Compound; Symmetry; Case; measured; Method; Remark; Calculated electronic band gap [eV]
C₆H₁₄Te₅; #5; external pressure of 3 GPa; -; HSE12s; -; 2.76
PbCd4Se2Te3; I-4m2; -; -; DFT-PBEsol; -; 0.69
Fr₃KBr₄; #65; +1.5% [010] uniaxial strain; -; hybrid DFT (HSE06); -; 4.89
C26H8F4N4S2; P21/c; at 1 GPa; -; DFT (r2SCAN); -; 0.38
orthorhombic aluminium tungstate; -; -; -; DFT-PBEsol; -; 4.52
Hf3ZrSe3Te5; P3m1; at 4 GPa; -; N12-SX; -; 0.00
CuHfF₆; #148; -; -; DFT-PBEsol; -; 0.00
ordered SnS₀.₂Te₀.₈; #44; external pressure of 4 GPa; -; SG4; -; 0.00
TiNiAl3; P3m1; on the lattice of TiAgAl3; -; DFT-PBEsol; -; 0.00
CuZnGa₂; #63; (010) in-plane biaxial strain of -3%, no out-of-plane cell relaxation; -; HSE12+SOC; -; 0.00
Ba7Sb3N2; I4/mmm; at 3 GPa; -; DFT (r2SCAN); -; 0.00
Ta₂VO₆; #136; +2% biaxial strain parallel to (100); -; LAK; not the ground state; 0.41
InCr₄NiSe₈; #216; -; -; hybrid DFT (HSE06); doubtful: the run may have ended in a false, metastable or unconverged electronic or spin state; 0.00
ordered Sn₀.₃₇₅Ge₀.₂₅Si₀.₃₇₅; #156; external pressure of 1 GPa; -; DFT (r2SCAN); -; 0.00
BaSrZnLaTe4; P2/m; -; -; DFT-PBEsol; -; 0.00
lanthanum orthotantalate; #115; -; -; mBJ; -; 3.38
Ge9C; I-4; -; -; AM05; -; 0.28
VNbWRu3; P4mm; +1.6% biaxial strain in the (001) plane; -; hybrid DFT (HSE06); -; 0.00
FePd8Cu2; C2/m; -; -; PBEsol+DMFT; -; 0.00
Sc₄SbTe₃; #25; -; -; hybrid DFT (HSE06); -; 0.00
Fe₄ZnGa₃; #166; -; -; hybrid DFT (HSE06); -; 0.00
FeCo₄Pt₆Mn; #25; -; -; vdW-DF2; -; 0.00
MgGaSiN₃; #9; +1% biaxial strain parallel to (001); -; hybrid DFT (HSE06); -; 4.80
Cd5ZnS2Te4; P3m1; -; -; WC; -; 0.15
ordered Mg₀.₅Zn₀.₅O; #122; -0.75% biaxial strain parallel to (001); Mg0.5Zn0.5O (alloy): band gap 4.5 eV (film, metastable solid solution); evGW@r2SCAN; -; 5.12
Pd₄CuIn₅; #156; (0001) in-plane biaxial strain of +2%, no out-of-plane cell relaxation; -; DFT (LDA); -; 0.00
YFeC₂; #129; fixed LuFeC₂ cell; -; HSE03; -; 0.00
Mn₃CoFe₆Ni₆; #107; +1.5% [001] uniaxial strain; -; hybrid DFT (HSE06); -; 0.00
ordered MoS₀.₅Se₁.₅; #25; -; -; GFN1-xTB (tight binding); doubtful: it relaxed to a cell whose proportions differ from the given one's by over 8%; 0.85
Hf₂Pt₂GaBi; #115; -; -; GW (G0W0@HSE06); -; 0.81
CsSb; P21/c; -; CsSb (P212121): band gap 0.8 eV; HSE06@PBE; -; 1.05
TiSHCl; R3m; +1.6% biaxial strain in the (0001) plane, other dimensions held; -; HSE06+D3; -; 2.10